Simulation summary

hexagonal P3 Ti5 [P63/mcm, no. 193] | DFT-r2SCAN (remark: the magnetic order is undecided) | max. atomic moment 0.23 μB | μ0M 0.10 T | magnitude of the spin polarisation P at the Fermi energy 22 % | min(E_non-FM) − EFM 1 meV per magnetic atom
Ba2CuOsO6 [I4/m] | DFT-r2SCAN (remark: the magnetic order is undecided) | max. atomic moment 0.78 μB | μ0M 0.09 T | magnitude of the spin polarisation P at the Fermi energy 100 %